DFT results

I4/mmm Nd2O2Te(101) grown on F-43m GaAs(111)A, fit 3 by r²SCAN+rVV10 with HSE06 band edges (remark: 4f levels left out) -> valence-band offset (Nd2O2Te minus GaAs) -0.818 eV, conduction-band offset (Nd2O2Te minus GaAs) 0.0486 eV
Fm-3m BaF2(111) grown on P-1 HfZrO4(001) [baddeleyite (001)] by r²SCAN+rVV10 with HSE06 band edges -> valence-band offset (BaF2 minus HfZrO4) -3.11 eV, conduction-band offset (BaF2 minus HfZrO4) 0.352 eV